When Cl bound to the Nb vacancy in NbAl3 (space group I4/mmm) (Cl adjacent to 8 Al) is calculated with r2SCAN+rVV10 on rescaled r2SCAN geometries (remark: not checked against measurements), the Eb of interstitial Cl to the vacancy (no ZPE, Eb > 0 for attraction) is 4.79 eV and the energy released when the vacancy captures an interstitial Cl atom (positive if exothermic, with r²SCAN zero-point correction) is 4.81 eV.
We ran r2SCAN+rVV10 on rescaled r2SCAN geometries on Cl trapped at a vacancy of Si in ZrSi2 (space group Cmcm) (the lowest of the inequivalent Si sites, Cl next to 10 Si and 4 Zr) (remark: not checked against measurements; includes the vacancy's move to another kind of site) and found that its Eb of interstitial Cl to the vacancy (no ZPE, Eb > 0 for attraction) is 3.69 eV and its energy released when the vacancy captures an interstitial Cl atom (positive if exothermic, with r²SCAN zero-point correction) is 3.70 eV.
When Cl trapped at a vacancy of Al in V2AlC (space group P63/mmc) (Cl next to 3 V) is calculated with r2SCAN meta-GGA (remark: not checked against measurements), the Eb of interstitial Cl to the vacancy (no ZPE, Eb > 0 for attraction) is 3.75 eV and the interstitial Cl–vacancy binding energy including zero-point energy (positive = attractive) is 3.77 eV.
When the Cl–vacancy complex in Ti (space group P6_3/mmc) (Cl adjacent to 5 Ti) is calculated with r2SCAN meta-GGA (remark: not checked against measurements), the Eb of interstitial Cl to the vacancy (no ZPE, Eb > 0 for attraction) is 1.13 eV and the interstitial Cl–vacancy binding energy including zero-point energy (positive = attractive) is 1.14 eV.
We ran r2SCAN meta-GGA on Cl bound to the Ru vacancy in RuTi (space group Pm-3m) (Cl with 4 Ti and 1 Ru neighbors) (remark: not checked against measurements) and found that its Eb of interstitial Cl to the vacancy (no ZPE, Eb > 0 for attraction) is 4.60 eV and its interstitial Cl–vacancy binding energy including zero-point energy (positive = attractive) is 4.62 eV.